{"compound": "monoclinic cobalt diantimonide", "method": "HSE06 + spin-orbit coupling", "intrinsic conductivity per relaxation time σ/τ at 300 K along the least conductive axis [×10¹⁸ per Ω m s]": 23, "intrinsic conductivity per relaxation time σ/τ at 600 K along the least conductive axis [×10¹⁸ per Ω m s]": 28, "intrinsic conductivity per relaxation time σ/τ at 900 K along the least conductive axis [×10¹⁸ per Ω m s]": 33}